Computed values

the barium iridium zinc nitride Ba<sub>2</sub>IrZnN (P4/mmm, #123) was studied in r²SCAN+rVV10, where its ε<sub>2</sub> at 0.5 eV excluding the intraband (Drude) term equals 35, its ε<sub>2</sub> at 0.75 eV excluding the intraband (Drude) term equals 24, its ε<sub>2</sub> at 1 eV excluding the intraband (Drude) term equals 24, its ε<sub>2</sub> at 1.25 eV excluding the intraband (Drude) term equals 21, its ε<sub>2</sub> at 1.5 eV excluding the intraband (Drude) term equals 17 and its ε<sub>2</sub> at 2 eV excluding the intraband (Drude) term equals 9.0.

Within r2SCAN meta-GGA, intermetallic Co<sub>3</sub>Ir<sub>2</sub> (R-3m, #166) is found to have an ε<sub>2</sub> at 3 eV excluding the intraband (Drude) term of 18 and an ε<sub>2</sub> at 5 eV excluding the intraband (Drude) term of 6.3.

Within r²SCAN+rVV10, La<sub>6</sub>TeSe<sub>2</sub>S<sub>3</sub> (C2/m, #12) is found to have an ε<sub>2</sub> at 3 eV excluding the intraband (Drude) term of 3.0 and an ε<sub>2</sub> at 5 eV excluding the intraband (Drude) term of 7.0.

Within r2SCAN meta-GGA, the lanthanum gallium germanide La<sub>2</sub>Ga<sub>3</sub>Ge (Pmm2, #25) is found to have an ε<sub>2</sub> at 0.5 eV excluding the intraband (Drude) term of 8.3, an ε<sub>2</sub> at 0.75 eV excluding the intraband (Drude) term of 5.5, an ε<sub>2</sub> at 1 eV excluding the intraband (Drude) term of 14, an ε<sub>2</sub> at 1.25 eV excluding the intraband (Drude) term of 30, an ε<sub>2</sub> at 1.5 eV excluding the intraband (Drude) term of 33 and an ε<sub>2</sub> at 2 eV excluding the intraband (Drude) term of 15.

Within r2SCAN meta-GGA, intermetallic Y<sub>3</sub>Mg<sub>3</sub>Rh<sub>2</sub>Ir (P-62m, #189) is found to have an ε<sub>2</sub> at 3 eV excluding the intraband (Drude) term of 13 and an ε<sub>2</sub> at 5 eV excluding the intraband (Drude) term of 5.5.

Within r2SCAN meta-GGA, intermetallic DyAuAl (Pnma, #62) is found to have an ε<sub>2</sub> at 0.5 eV excluding the intraband (Drude) term of 52, an ε<sub>2</sub> at 0.75 eV excluding the intraband (Drude) term of 35, an ε<sub>2</sub> at 1 eV excluding the intraband (Drude) term of 35, an ε<sub>2</sub> at 1.25 eV excluding the intraband (Drude) term of 30, an ε<sub>2</sub> at 1.5 eV excluding the intraband (Drude) term of 22 and an ε<sub>2</sub> at 2 eV excluding the intraband (Drude) term of 16.

Within r²SCAN+rVV10, bismuth-IV is found to have an ε<sub>2</sub> at 3 eV excluding the intraband (Drude) term of 14 and an ε<sub>2</sub> at 5 eV excluding the intraband (Drude) term of 2.9.

Within r2SCAN meta-GGA, the lanthanum osmium silicide LaOs<sub>2</sub>Si<sub>2</sub> (I4/mmm, #139) is found to have an ε<sub>2</sub> at 3 eV excluding the intraband (Drude) term of 10 and an ε<sub>2</sub> at 5 eV excluding the intraband (Drude) term of 10.